First-principles data

an O vacancy with added NH near the interface of monoclinic HfO2(001) on amorphous SiO2, 0.7 Å into the monoclinic HfO2 from interface 1 | HISS (remark: one site in one model; the passivant doesn't stay bonded at the defect; not checked against measurements) | binding energy (positive if bound) relative to a free NH radical (Fermi level at the CBM of monoclinic HfO2): 8.04 eV
O vacancy with added NH near the interface of SiO2 on relaxed Si0.25Ge0.75(001), 0.0 Å into the amorphous SiO2 from interface 1 | r2SCAN (remark: one site in one model; not checked against measurements) | E_B vs. free NH radical, positive if bound, constant charge 0: 5.28 eV | binding energy of NH (positive for bound) referenced to the free NH radical, E_F at the valence-band maximum of Si0.25Ge0.75: 5.28 eV | NH binding energy vs. the free radical, positive when bound, E_F at Si0.25Ge0.75 mid-gap: 5.28 eV | ΔE_b (positive if bound) relative to a free NH radical for E_F = E_CBM(Si0.25Ge0.75): 5.28 eV
V_O+NH near the interface of amorphous HfO2 on amorphous In2O3, 1.0 Å into the amorphous HfO2 from interface 1 | HISS (remark: one site in one model; a lower structure may be missing; the passivant doesn't stay bonded at the defect; the defect moves or rebonds away from this site; a nearby site is lower; a lower state of another sort isn't counted; includes a wider rearrangement of the stack; its depth differs with its charge; not checked against measurements) | NH binding energy E_b (free-radical reference, E_F at the a-In2O3 VBM, positive = bound): 10.64 eV | energy required to remove the bound NH as a free radical with the electron chemical potential at mid-gap of amorphous In2O3: 4.72 eV
an O vacancy with added NH near the interface of amorphous Al2O3 on amorphous InGaZnO4, 0.2 Å into the amorphous InGaZnO4 from interface 1 | HSE06 (remark: one site in one model; a lower structure may be missing; the passivant doesn't stay bonded at the defect; includes a wider rearrangement of the stack; an unsure charge correction; not checked against measurements) | NH binding energy E_b (free-radical reference, E_F at the a-InGaZnO4 VBM, positive = bound): 9.14 eV | energy required to remove the bound NH as a free radical with the electron chemical potential at mid-gap of amorphous InGaZnO4: 3.90 eV
V_O+NH near the interface of amorphous La2O3 on amorphous SiO2, 0.5 Å into the amorphous La2O3 from interface 1 | HISS (remark: one site in one model; a nearby site is lower; a lower state of another sort isn't counted; a lower structure may be missing; the passivant doesn't stay bonded at the defect; its depth differs with its charge; not checked against measurements) | E_B vs. free NH radical, positive if bound, constant charge +2: 5.97 eV